| compound | symmetry | system | functional | remark | result |
|---|---|---|---|---|---|
| (0001) surface of β-Si3N4 with OH and NH coverages of 6.0 and 6.0 nm⁻² | - | ordered monolayer of the silanetriol C18H40O3Si (O-H* + R-Si(OH)3 → O-Si(OH)2R* + H2O, R = octadecyl), areal density 2 nm⁻², 1-molecule supercell | BEEF-vdW on rev-vdW-DF2 geometries | this kind of calculation missed its lab check; such changes were mostly too negative; the silanes aren't cross-linked | coating-induced vacuum level shift without band bending -1.39 eV |
| clean (111) surface of aluminum | - | Zn atom (in C2H5Zn; bonded to C, and to 3 Al of the surface) of reacted ZnEt2 (split into C2H5Zn (on Al) and C2H5 (on Al)), adsorbate coverage of 0.91 per nm² | r2SCAN on r2SCAN+rVV10 geometries | other products may be lower | ground-state q_Bader(Zn) -0.08 e; atoms-in-molecules (AIM) charge on Zn with the core vacancy present and its charge counted -0.11 e; Bader electrons gained by the adsorbate upon core-hole creation (overestimates the charge transfer) 1.09 |
| wurtzite AlN | - | Si-for-Al substitution paired with a Ge-for-Al substitution (SiAl–GeAl), most favourable atomic arrangement for each defect charge | r²SCAN | the pair may not be bound; its two charges lie on unlike sites or axes; not checked against measurements | (+2/0) level relative to the valence band maximum 3.48 eV; shift per unit pressure of the (+2/0) defect level measured from the valence band edge, E_T − E_V 22 meV/GPa; rate of change with pressure of E_C − E_T for the (+2/0) level 20 meV/GPa |
| α-AlF3(01-12), five-coordinated site | - | reaction Al(PMe3)* + 3 F* → Al vacancy + AlF3(PMe3)(g) at a top Al atom (originally bonded to 5 F), 1.92 nm² supercell | ωB97M-V//r2SCAN+rVV10 | not checked against measurements | energy required for desorption of the etch product 6.00 eV |
| MeOH adsorbed on Ru(0001), with a quarter layer of O in hcp hollows (2×2) | - | non-dissociative adsorption, θ = 0.99 nm⁻² | RPBE | not checked against measurements | adsorption energy (negative if bound) -0.33 eV |
| vacuum-separated ZrO2 (100) slab containing 6 cation planes and constructed from the non-centrosymmetric orthorhombic structure (space group Pca2_1) | - | unpassivated surfaces, 2×1 lateral cell, c as the polar axis | r2SCAN+rVV10 | not checked against measurements; the k-mesh can miss a band edge | IP (average of both sides) 7.57 eV; electron affinity averaged over both surfaces 3.57 eV; theoretical band-gap energy (counting any surface states) 4.01 eV |
| zincblende AlSb | - | B-for-Sb substitution (BSb), charge state -2, free-carrier scattering neglected, defect concentration 1 × 10²⁰ cm⁻³, T = 300 K, RTA | PBEsol (partly with r2SCAN force constants) + T-matrix and Boltzmann transport | the same calculation in r2SCAN missed its lab check on dopants that give free carriers; the defect's scattering is probably a little low | frequency below which phonons carry 50% of the heat 0.98 THz; phonon mean-free-path threshold below which 50% of heat conduction occurs 650 nm |
| amorphous In-Zn mixed oxide with a molar In-to-Zn ratio of 1:1 | - | In atom (bonded to 5 O; 3.46 Å from the defect) at an O vacancy (charge 0; the missing O was bonded to 3 In and 1 Zn; nearest metals Zn at 1.9 Å, In at 2.1 Å, In at 2.2 Å, In at 2.7 Å and Zn at 3.3 Å) | r²SCAN | such values missed their lab check, which had only other elements; a learned potential made the glass; the structure isn't a minimum in HSE06; it may ionize in a larger cell | ¹¹⁵In nuclear quadrupole coupling constant (C_Q) 200 MHz; EFG asymmetry parameter η 0.18 |
| boron at the Σ7 (321)[-111] symmetric tilt grain boundary in fcc rhodium | - | A = 0.81 nm² per solute | r²SCAN | not checked against measurements; the host has moments that may be an artifact | ΔE_FS, interstitial solute from bulk Rh to the cleaved surface, solute not relocated after cleavage (negative if bound) -0.78 eV |
| HfZrO4 | Pc | Ag migration by the interstitial mechanism, an ordered alloy, path: the lowest for long-range travel along one line, charge +2 | GGA-PBEsol | a rival form or path lies close; the supercell may bias an open shell's anisotropy; not checked against measurements | lowest principal value of the migration dipole tensor, P_saddle − ⟨P_ground⟩ with the ground state averaged over its orientations (positive when it dilates the lattice) -5.4 eV; intermediate principal value of the saddle-point elastic dipole tensor relative to the orientation-averaged ground state (positive = expansive) 2.6 eV; largest principal value of the saddle-point elastic dipole tensor relative to the orientationally averaged ground-state dipole tensor (positive for lattice expansion) 15.0 eV |
| excess hydrogen atom in a-TiSi | - | one cell, deepest site, neighbors: Ti (1.86 Å), Ti (1.86 Å), Ti (1.90 Å), Ti (1.91 Å), ZPE excluded | RPBE on rescaled r2SCAN geometries | not checked against measurements; a learned potential made the glass | solution energy per atom at the most stable site relative to H2 gas -0.28 eV |
| NH2 adsorbed on Mo(110) with a precoverage of 4.5 N(CH3)2 nm⁻² | - | supercell area of 1.12 nm² | rev-vdW-DF2 | this method missed its lab check on clean surfaces; the layer rearranges into a higher form than its reference, and a lower one may exist | formation energy w.r.t. NH3(g) + H2(g) -0.84 eV; change in E_ads with respect to the pristine surface (positive = less strongly bound) 0.40 eV |
| GaN | P63mc | WZ, (11-20)[0001] shear loading, other σ_ij = 0 | r²SCAN | past the first instability in r2SCAN | minimum phonon frequency over q-points commensurate with a small supercell at a shear strain of 35% (excluding acoustic modes at Γ, imaginary given as negative) 0.88 THz |
| Cu | Fm-3m | in compression along [110], other stresses relaxed | r²SCAN | past the first instability in r2SCAN | energy increase ΔE over the unstrained state at 8% compressive strain 58.1 meV/atom; energy increase ΔE over the unstrained state at 10% compressive strain 101.3 meV/atom; energy increase ΔE over the unstrained state at 12% compressive strain 162.9 meV/atom; energy increase ΔE over the unstrained state at 14% compressive strain 247.4 meV/atom; energy increase ΔE over the unstrained state at 16% compressive strain 360.6 meV/atom; energy increase ΔE over the unstrained state at 18% compressive strain 509.1 meV/atom |
| amorphous mixed oxide of indium, gallium and zinc in the atomic proportions 2:1:2 | - | In atom (bonded to 6 O; 3.77 Å from the defect) at an O vacancy holding one H (charge +1; as H on metal; the missing O was bonded to 2 In, 1 Ga and 1 Zn; nearest metals Zn at 1.9 Å, In at 2.2 Å, Ga at 2.4 Å, In at 2.6 Å and Zn at 3.1 Å) | HSE06 on r2SCAN geometries | such values missed their lab check, which had only other elements; a learned potential made the glass; the sign means little, as η is near 1 | ¹¹⁵In nuclear quadrupole coupling constant (C_Q) -311 MHz |
| polar orthorhombic Hf0.5Zr0.5O2 with Ti substituting for 9.38% of the cations | - | fully relaxed, single Zr15Hf14Ti3O64 SQS | r2SCAN+rVV10 | - | effective coordination number of titanium 5.6; mean bond distance of Ti to its bonded neighbours 1.990 Å; effective coordination number of hafnium 6.7; mean bond distance of Hf to its bonded neighbours 2.127 Å; effective coordination number of zirconium 6.7; mean bond distance of Zr to its bonded neighbours 2.141 Å |